| Compound | Symmetry | Functional | Remark | Structural energy difference relative to the Cm form [meV per atom] |
|---|---|---|---|---|
| SrRh2SiGe | P4/nmm | vdW-DF-cx | doubtful: it includes the strain energy of another functional's geometry | 68.71 |
| gallium(II) bromide | C2/m, No. 12 | hybrid DFT (HSE06) | doubtful: it includes the strain energy of another functional's geometry | -22.74 |
| ordered Mg0.5Zn0.5O | R-3m, No. 166 | rigid-ion Morse (force field) | - | -95.47 |
| ordered ZnS0.5Se0.5 | P-4m2, No. 115 | PBEsol+D3 | doubtful: it includes the strain energy of another functional's geometry | 0.540 |
| CsCl-type ZrCu | - | DFT (LDA) | doubtful: it includes the strain energy of another functional's geometry | 28.88 |
| K2TaNbO6 (potassium tantalum niobium oxide) | P4/mmm, No. 123 | RPA@r²SCAN | - | 7.91 |
| Au2SnBi | Pmmn | DFT (r2SCAN) | - | -2.84 |